Simulation summary

crystal; case; theory; remark; +4/+2 trap level above the valence band edge of amorphous In3GaZn2O8 [eV]
O vacancy with 2 added H atoms near the amorphous HfO2/amorphous In3GaZn2O8 interface; 0.5 Å into the amorphous In3GaZn2O8 from interface 2; HISS; "one site in one model; the glass itself may hold the carrier; the passivant doesn't stay bonded at the defect; the defect moves or rebonds away from this site; its depth differs with its charge; the same calculation in HSE06 missed its lab check"; 2.99